compound & system & theory & remark & result \\
\hline
slab model of the orthorhombic Pbcn ZrO$_2$ (101) surface (free-standing, 5 cation layers) & clean slab, indexed to a 5.0 × 5.6 × 5.2 Å bulk cell & r2SCAN+rVV10 & not checked against measurements; the Pbcn crystal isn't quite a minimum; the film left that phase as it relaxed, and what it became depends on the search; the k-mesh can miss a band edge & ionisation energy (face with the higher vacuum level) 6.99 eV; ionisation energy (face with the lower vacuum level) 6.05 eV; electron affinity (face with the higher vacuum level) 3.14 eV; electron affinity (face with the lower vacuum level) 2.20 eV; calculated band gap (counting any surface states) 3.9 eV \\
slab model of the orthorhombic Pca21 Hf$_{0.5}$Zr$_{0.5}$O$_2$ (101) surface (free-standing, 12 cation layers) & polarization along c, alternating Hf and Zr planes, 1×2 supercell, 1 O²⁻ moved from the negative to the positive surface per 74 Å² cell & r2SCAN+rVV10 & the same calculation in HSE06 missed its lab check; the k-mesh can miss a band edge & ionisation energy (from the bulk band edge, polarization's positive face) 7.20 eV; ionisation energy (from the bulk band edge, polarization's negative face) 6.24 eV \\
m-HfO$_2$ (111) slab in vacuum (P21/c, 2 cation layers) & relaxed in-plane lattice parameters, as-cut surface areas, clean surfaces & one-shot HSE06 on r2SCAN+rVV10 orbitals and geometries & not checked against measurements; the film left that phase as it relaxed, and what it became depends on the search; the k-mesh can miss a band edge & ionisation energy (mean of both faces) 8.56 eV; electron affinity (mean of both faces) 2.09 eV; calculated band gap (counting any surface states) 6.5 eV \\